Calculated properties

| Crystal | Symmetry | Case | Method | Remark | Result |
|---|---|---|---|---|---|
| V24MgSr11O72 | Pm, #6 | - | DFT-HSE06 | - | calculated band gap with spin-orbit coupling 4.22 eV |
| CePdAs | P63/mmc | (10-12) surface | DFT-r2SCAN | on (10−12), C next to Pd, O to Ce | energy of CO2's fragments side by side in r2SCAN -1.96 eV |
| SnAl4O7 | C2/c, #15 | - | r²SCAN+rVV10 | - | formation energy -2.9 eV per atom |
| AgAsO2 (201) surface | C2, #5 | - | DFT-r2SCAN | - | surface energy 0.4 J/m² |
| AcS | Fm-3m, #225 | - | DFT-r2SCAN | - | net magnetic moment 0.0 μB per atom |
| Al3Hf2C4 | P6_3/mmc, #194 | interstitial H atom (H_i) | DFT-r2SCAN | - | binding energy of one added H atom -1.26 eV; volume that one added H atom takes up 2.8 Å³; change of the cell's net moment with one H atom added 0.00 μB |
| BaTa4O6 | P4/mmm | neutral O vacancy | r²SCAN with the RPA's correction | - | energy of a vacancy of O with the RPA's correction 5.88 eV |
| Bi3SrBa (101) surface | Pnna, #52 | - | DFT-r2SCAN | on (101), N next to Ba and Sr, H to Bi | energy of NH3's fragments side by side in r2SCAN 0.17 eV |
| Mo2Bi28O47 | P1, #1 | N-for-O substitution (NO) | r²SCAN, against HSE06's band edges | - | defect's deepest level, from the nearer band edge 1.07 eV; defect's acceptor level, above the valence-band top 1.07 eV; defect's classical barrier to capture 0.60 eV; peak energy of the acceptor's emission 0.98 eV |
| Sm3Au3Sb4 | I-43d | (211) surface | r²SCAN+rVV10 | - | surface energy 1.2 J/m² |
| KClF4 (potassium tetrafluorochlorate(III)) | I4/mcm, #140 | - | r²SCAN+rVV10 | - | formation energy -1.6 eV per atom |
| TlNbTi2 | P4/mmm, #123 | - | DFT-r2SCAN | - | net magnetic moment 0.0 μB per atom |
| Ba4O3 (210) surface | Pm-3m, #221 | - | DFT-r2SCAN | perhaps lowered by a distortion | surface energy 0.4 J/m² |
| TlAsS2 | P2_1/c, #14 | - | r²SCAN+rVV10 | - | net magnetic moment 0.0 μB per atom |
| HgN3 (mercury(I) azide) | P2_1/c, #14 | - | r²SCAN+rVV10 | - | shear modulus 11 GPa; Young's modulus 30 GPa |
| SnAg2Te2Se | Cmc2_1, #36 | - | r²SCANh | - | volume 32 Å³ per atom |
| Cd2OTe | I-42d, #122 | - | HSEsol | - | net magnetic moment 0.0 μB per atom |
| Al3Au2CuEr3 | P-62m, #189 | - | DFT-r2SCAN | - | spin polarisation of the current, negative for the minority spin 0.00 %; lowest plasma frequency of any direction 3.53 eV; highest plasma frequency of any direction 4.77 eV; resistivity times mean free path 16.0 10⁻¹⁶ Ω m²; resistivity times mean free path, along the best axis 11.9 10⁻¹⁶ Ω m²; resistivity times mean free path, along the worst axis 19.4 10⁻¹⁶ Ω m² |
| Ta6Sr4O19 (100) surface | I23, #197 | - | band alignment (HSE06, as a correction to r²SCAN+rVV10) | about 0.6 eV more on a face of like energy | barrier for electrons from rutile TiO2 by HSE06 at the most stable face 0.74 eV |
| Mg2ZnBN3 | P63/mmc | - | DFT-r2SCAN | - | formation energy -0.9 eV per atom |
| Ga16Zn8Ge7N32Po | I-42m, #121 | - | r²SCANh | - | formation energy -0.4 eV per atom |
| SnZr3C | Pm-3m, #221 | - | r²SCAN+rVV10 | - | net magnetic moment 0.0 μB per atom |
| WV8Bi7O32 | P1, #1 | - | DFT-r2SCAN | - | volume 13 Å³ per atom |
| Zn5Ir6Si (010) surface | Immm, #71 | slab: large | RPBE | - | adsorption energy of Cl by RPBE -1.59 eV; adsorption energy of OH by RPBE -0.77 eV; adsorption energy of Cl less that of OH by RPBE -0.81 eV |